Calculated properties

trigonal Ga₂In₂S₃Se (P3m1), pressurized to 1.5 GPa by HSE06+D3 (remark: without LO-TO splitting) => ω_max(Γ) 345 cm-1